First-principles data

Compound, System, Functional, Remark, Result
neutral Si–O bond hydrolysis in Si(OSiH3)2F–OSiH3 (SiO2 cluster model) in water, "associative pathway in pure water, 3 extra explicit H2O", ωB97M-V/SMD//B3LYP-D4, this method missed its lab check, "G(INT4, adduct) − G(separated reactants) at 25 °C 51.3 kJ mol⁻¹"
aqueous cleavage of the Si-N bond of Si(SiH3)2(NH2)-NHSiH3 (a cluster model of silicon-rich nitride) by water (helped by H3PO4), "plus 3 explicit H2O, etchant conc. 1 M, proceeding associatively", r2SCAN-D4/SMD//B3LYP-D4, this method missed its lab check, "G(INT4, adduct) − G(separated reactants) at 25 °C -11.9 kJ mol⁻¹; ΔG(TS5, Si-O breaking) at 25 °C relative to separated reactants 12.6 kJ mol⁻¹; Gibbs free energy of the fifth intermediate (adduct) relative to the separated reactants at 25 °C -14.6 kJ mol⁻¹; ΔG(separated reactants → product complex) at 25 °C -38.2 kJ mol⁻¹"
rupture of the Si–N linkage upon OH⁻ attack on Si(NH2)2(OH)–NHSiH3 (a molecular model of silicon nitride) in aqueous media, "plus 4 explicit H2O, etchant conc. 1 M, proceeding associatively", ωB97M-V/SMD//B3LYP-D4, this method missed its lab check, "G(INT4, adduct) − G(separated reactants) at 25 °C 28.1 kJ mol⁻¹; Gibbs free energy of the fifth intermediate (adduct) relative to the separated reactants at 25 °C 28.3 kJ mol⁻¹; relative free energy of TS6 (Si-N scission, 25 °C, isolated reactants = 0) 28.4 kJ mol⁻¹; ΔG(separated reactants → product complex) at 25 °C -27.4 kJ mol⁻¹"